Computed values

interstitial H near the orthorhombic Hf0.5Zr0.5O2(100)/amorphous SiO2 interface, z = 1.8 Å into a-SiO2 (z = 0 at interface 1), nearest bonded atoms 1 O at q = +1 and 1 Si at q = -1 | HSE (remark: one site in one model; the H stays a proton, with its electrons on the stack's own atoms; this method missed its lab check) | isotropic 177Hf hyperfine parameter at the most spin-polarized atom in charge state 0: 324.7 MHz
an O vacancy near the interface of orthorhombic HfO2(100) on amorphous SiO2, 0.3 Å into the orthorhombic HfO2 from interface 2, at a site bonded to 2 Hf + 1 Si | HSE (remark: one site in one model; this method missed its lab check) | isotropic 177Hf hyperfine parameter at the most spin-polarized atom in charge state -1: -5.6 MHz